## orthorhombic Hf₃Ni₄Ge₄ (space group Immm)
Ziman's formula (on r2SCAN's electron-phonon coupling, with PBEsol's spin-orbit correction) results
temperature coefficient of the phonon-limited resistivity at 300 K: 0.364 % per K

## La4ThSbTe4 (space group I4/m), (110) surface
r2SCAN+rVV10 results
work function Φ: 2.65 eV

## Cd2SeS (space group Pna21)
HSE06 results
theoretical minimum direct band gap: 1.84 eV
ρ: 5.13 g/cc
E_hull (compound itself excluded from the hull): 3 meV per atom

## Ti2ReB2 (space group P4/mbm)
r²SCAN results
magnetic moment per atom: 0.00 Bohr magnetons per atom

## orthorhombic VFe₁₄Al (space group Cmmm)
r²SCAN results
elastic shear modulus: 78 GPa
Young modulus: 202 GPa

## hexagonal Mn₃Sn₂Ge (space group P6/mmm)
r²SCAN results
ρ: 7.29 g/cc
E_hull (compound itself excluded from the hull): 91 meV per atom
E_coh per atom: 3.37 eV/atom
DOS at the Fermi level: 0.38 per eV per atom

## PbTa3S6 (space group P63/mcm)
r²SCAN results
ρ: 7.17 g/cc
E_hull (compound itself excluded from the hull): -58 meV per atom
E_coh per atom: 5.63 eV/atom
DOS at the Fermi level: 0.26 per eV per atom

## tetragonal PrSbTe (space group P4/nmm)
r²SCAN results
hyperbolic window width ΔE: 0.43 eV
C* (CIE L*C*h): 14
CIELAB L*: 61.2
a* (CIE 1976 L*a*b*): 5
b* (yellowness/blueness): -13
minimum plasma energy over polarizations: 1.01 eV